[HSE06 on r2SCAN+rVV10 geometries] freestanding (010)-oriented HfO2 thin film 3 cation layers thick, cut from the ferroelectric orthorhombic Pca2_1 phase, polar axis c, bare (remark: not checked against measurements; it may have no barrier to the lower form; only metastable; the k-mesh can miss a band edge): ionisation energy on the higher-vacuum-level side = 8.11 eV, IE (lower-E_vac face) = 7.90 eV, electron affinity referenced to the higher of the slab's two vacuum levels = 3.41 eV, E_vac − E_CBM on the side where the vacuum level is lower = 3.21 eV, calculated band gap (counting any surface states) = 4.70 eV
[rev-vdW-DF2] elementary step c-(CH2CHCHCHCHCH)* → C6H6* + H* over Mo(110) (remark: not checked against measurements): reaction energy E_rxn, non-interacting separate adsorbates = -0.84 eV
[rev-vdW-DF2 with HSE06 band edges] GeAsSe [Pnna, no. 52], N in an interstitial position (N_i), with the pure elements as reservoirs (remark: a lower state may be missing; not checked against measurements): E_form (EF at midgap) = 1.72 eV, most stable charge state with the Fermi level at midgap = 0.00 e
[scalar-relativistic Hartree-Fock] isolated Ca⁰–La⁰ atom pair, lowest electronic state found, spin-unrestricted (remark: unlike r2SCAN's): net number of unpaired electrons at 0.4 Å = 3, net number of unpaired electrons at 0.45 Å = 3, net number of unpaired electrons at 1.5 Å = 5
[HSE06] nitrogen incorporated in place of oxygen in the amorphous InGaZnO4 network, at an O site originally bonded to Ga at 1.93 Å, Zn at 1.95 Å, Ga at 1.97 Å (remark: a learned potential made the glass; not checked against measurements, and a related check on crystals missed; a single hole may be bound too weakly; one site in one model): (0/1−) acceptor level below the conduction band = 0.32 eV, (0/1−) acceptor level above the valence band = 2.33 eV
[rev-vdW-DF2] dissociation of adsorbed SiClF into adsorbed SiCl and F on the Co/Si-terminated CoSi(100) surface (remark: not checked against measurements): reaction energy E_rxn, non-interacting separate adsorbates = 0.24 eV
[LDA] tetragonal P42/nmc HfO2 co-doped with V on 3.12% of cation sites and N on 1.56% of anion sites, stress-free, one quasi-random Hf31VO63N cell (remark: not checked against measurements; the tetragonal cell is distorted, and is tetragonal only on average): average high-frequency dielectric constant ε∞ = 5.27
[r2SCAN+rVV10] bare W(110) slab, reaction Hf(NMe2)4 → Hf(NMe2)3* + NMe2* (Hf(NMe2)4 = tetrakis(dimethylamido)hafnium) at a full inhibitor layer of methoxytrimethylsilane (bound by SiMe3(OMe) → SiC4H11O* + ½ H2; 2.7 per nm²), 1.48 nm² cell (remark: not checked against measurements; the inhibitors move aside, over an unknown barrier): transition-state energy relative to the separated reactants = 1.41 eV, activation energy Ea referenced to the adsorbed state = 2.08 eV, ΔETS = ETS(with inhibitor) − ETS(without inhibitor), best site on each surface = 5.00 eV, energy change of reaction from isolated reactants to adsorbed products = 0.18 eV
[transition-state theory on ωB97M-V//r2SCAN+rVV10] a-SiO2 (4.1 OH/nm²), reaction O-H* + MoOCl4 → O-MoOCl3* + HCl, 1.45 nm² cell, gas at 10 Pa (remark: not checked against measurements; one patch of a glass that a learned potential made; the slab has a lower form): Arrhenius activation energy of the gaseous product's desorption step, 250 °C = 0.31 eV, log10 of the rate coefficient for desorption of the gaseous product in s⁻¹ at 250 °C = 12.8
[ωB97M(2)//PBE0-D3(BJ)] gas-phase reaction Al(CH2CHCH2)(CH3)2 → Al(CH2CHCH)(CH3) + CH4 (remark: not checked against measurements): ΔrH(298 K) = 83.5 kJ/mol
[r2SCAN+rVV10] clean (100) surface of silicon with p(2×2) ordering of buckled dimers, N atom (in C4H13N2Si; bonded to 2 C and Si) of reacted SiH(NMe2)3 (split into C4H13N2Si (on Si) and C2H6N (on Si)), coverage 0.85 per nm² (remark: other products may be lower): bonded N–C distance = 1.45 angstrom, bonded N–Si distance = 1.70 angstrom, perpendicular height above the outermost heavy atom of the adsorbate-free substrate = 2.8 angstrom
[B2GP-PLYP-D3(BJ)//ωB97X-D3(BJ)] gas-phase dissociative ionization e⁻ + GeH2MeCl → GeHMeCl⁺ + H + 2 e⁻ (remark: not checked against measurements): thermochemical threshold at 0 K = 10.83 eV